Simulation summary

compound, symmetry, theory, result
FrCuAm2S4, "Cmcm, #63", r²SCAN+rVV10, ρλ figure of merit along the worst transport axis 96.7 ×10⁻¹⁶ Ω m²; degree of transport spin polarisation 100 %
LaCrFe11, "Imm2, #44", r2SCAN, average net Bader charge per La atom 1.36 e; average net Bader charge per Cr atom 0.52 e; average net Bader charge per Fe atom -0.17 e
YCo6Zn6, Immm, r2SCAN, yttrium 4d occupation number per atom 2.7; occupied Y 4d band center relative to the Fermi level -2.76 eV; cobalt 3d occupation number per atom 7.9; occupied Co 3d band center relative to the Fermi level -2.48 eV; zinc 3d occupation number per atom 10; occupied Zn 3d band center relative to the Fermi level -7.53 eV
C4H11N2O6P, "P2_1, #4", r²SCAN+rVV10, ΔE_f -0.80 eV per atom
Ra4YbMn3O12, "R-3m, #166", r²SCAN+U, calculated E_g^SOC 0.00 eV
Sr5Ga9, "Cmcm, #63", r2SCAN, ΔE_f -0.55 eV per atom
CaYCuSeS2, "Cmcm, #63", r2SCAN, V/N 21.9 Å³ per atom
CsNaCeSe3, "P2_1/m, #11", r²SCAN+rVV10 shifted to the HSE06 gap, refractive index for 589 nm light polarised at an angle of 25° to the a-axis 2.47; principal index of refraction at λ = 589 nm with vibration direction 43° from c 3.03; refractive index for 589 nm light polarised parallel to the b-axis 3.19